Simulation summary

Formula & Symmetry & Theory & Result \\
\hline
monoclinic Hf$_{4}$Zr$_{2}$C$_{5}$N & No. 8 & r2SCAN & mean distance from N to its 6 nearest neighbours 2.329 Å; mean distance from C to its 6 nearest neighbours 2.320 Å \\
Hf5CPN3 & Cm & r2SCAN & mean distance from N to its 6 nearest neighbours 2.335 Å; mean distance from P to its 6 nearest neighbours 2.442 Å \\
Sc3SN2 & Immm & PBE & mean distance from N to its 6 nearest neighbours 2.331 Å \\